Mo12IrNiAl2 (Pmm2), neutral Al vacancy (site 1 of 2), 32-atom cell, from the pure elements / LDA (remark: doubtful: it includes the strain energy of another functional's geometry) / formation energy 4.3 eV
Pt5Ag7 (Pm), neutral Pt vacancy (site 1 of 5), 36-atom cell, Ag-rich / PBEsol / formation energy 1.6 eV
monoclinic K2SnZrSe4 (#10), neutral Se_i center, 32-atom cell, from the pure elements / PBEsol / formation energy 1.0 eV
tetragonal La2Ni3IrSn4 (#115), neutral V_Sn center (site 1 of 3), 30-atom cell, from the pure elements / BEEF-vdW (remark: doubtful: it includes the strain energy of another functional's geometry) / formation energy 1.9 eV
orthorhombic La2Pd4GaAl3 (#21), neutral V_Pd center (site 1 of 3), 30-atom cell, from the pure elements / PET-MAD-S 1.6 (machine-learned potential) (remark: doubtful: it relaxed to a cell whose proportions differ from the given one's by over 8%) / formation energy 1.8 eV
tetragonal YScSn (#129), neutral V_Sc center, 24-atom cell, from the pure elements / BLYP (remark: doubtful: it includes the strain energy of another functional's geometry) / formation energy 1.3 eV
rhombohedral MnCr2GeS6 (#146), neutral Cu_i center, 30-atom cell, from the pure elements / HSE06 (remark: doubtful: it includes the strain energy of another functional's geometry) / formation energy 0.4 eV
tetragonal Ti5Te4 (#87), neutral V_Te center, 27-atom cell, Ti-rich / PET-MAD-S 1.6 (machine-learned potential) / formation energy 2.0 eV
YPt2Ge (P63/mmc), neutral Pt-on-Ge antisite, 32-atom cell, from the pure elements / PBEsol (remark: doubtful) / formation energy 1.0 eV
monoclinic Ti8PdSi2Sb4 (#5), neutral Si_i center, 30-atom cell, from the pure elements / r2SCAN+D3(BJ)-ATM / formation energy 1.3 eV
trigonal GaAlPAs (#156), neutral Al_P center, 36-atom cell, from the pure elements / SevenNet-l3i5 (machine-learned potential) / formation energy 3.0 eV
cubic AgTeF6 (#225), neutral F_i center, 32-atom cell, from the pure elements / HSE06 (remark: doubtful: it includes the strain energy of another functional's geometry) / formation energy 0.5 eV
tetragonal TiFePt2 (#123), neutral Fe_Ti center, 32-atom cell, from the pure elements / r2SCAN-L (remark: doubtful: it includes the strain energy of another functional's geometry) / formation energy 1.6 eV
Sn2Se3 (Cc), neutral Se vacancy (site 2 of 3), 30-atom cell, Se-rich / PBEsol / formation energy 0.7 eV
rhombohedral NiIn2GeO6 (#146), neutral Ni_Ge center, 40-atom cell, from the pure elements / LDA (remark: doubtful: it includes the strain energy of another functional's geometry) / formation energy 3.0 eV
tetragonal Ta3Mo2 (#139), neutral H_i center, 25-atom cell, Mo-rich / PBEsol / formation energy -0.4 eV